Simulation summary

We ran r2SCAN+rVV10 on the reaction Si-H* + SiMe3(NHSiMe3) → Si-NHSiMe3* + SiHMe3 (ligand's swap with surface hydrogen) on (2×1) dimer reconstruction of silicon (100) bearing one chemisorbed hydrogen atom on each dimer atom (simulation cell of area 1.18 nm²) and found that its outward dipole moment of the cell at the transition state relative to the unreacted surface is 0.41 e Å, its Hirshfeld charge at the TS geometry of the H atom taking part in the reaction is -0.11 e, its Hirshfeld charge at the TS geometry of the N atom taking part in the reaction is -0.23 e and its μ_after − μ_before for the surface in this step (per cell, outward component, without any gaseous product) is 0.25 e Å.
When the etch step (*Ge)2(*GeH)Ge(OH) + HF(g) → (*Ge)2GeF(OH) + *GeH2 (HF breaking the Ge-Ge dimer bond) on (2×1) Ge(100) with one hydrogen atom chemisorbed on each atom of the surface dimers (in-plane cell area of 1.28 nm²) is calculated with r2SCAN+rVV10, the outward dipole moment of the cell at the TS relative to the unreacted surface is -0.09 e Å, the charge q on the reacting F at the TS geometry by Hirshfeld partitioning is -0.16 e, the charge q on the reacting H at the TS geometry by Hirshfeld partitioning is 0.08 e and the change in outward dipole moment per cell from the initial surface to the adsorbed products is -0.08 e Å.
When the etch step (*NH)Si(CH3)3 + HCl(g) → *NH2 + SiCl(CH3)3(g) (HCl breaking the last Si-N back bond) on α-cristobalite SiO2 cut along the (101) plane and hydroxylated to 4.9 Q³ Si–OH groups per nm² (in-plane cell area of 1.63 nm²) is calculated with r2SCAN+rVV10, the outward dipole difference per cell, μ_final − μ_initial, between the surfaces after and before the step, with any gaseous product desorbed is -0.05 e Å.
We ran r2SCAN+rVV10 on the etch step (*Ge)(*Si)(*SiH)GeH + H(g) → (*Si)(*SiH)GeH2 + *Ge• (H• breaking the Ge-Ge back bond) on Si0.5Ge0.5(100)-(2×1), with one H on each dimer atom (at a site with one Ge that starts bonded to H at 1.54, Si at 2.40, Si at 2.46 and Ge at 2.44 Å, whose 2.44 Å bond breaks, 1.22 nm² cell) (remark: one random arrangement of the alloy) and found that its change in outward dipole moment per cell from the initial surface to the adsorbed products is -0.03 e Å.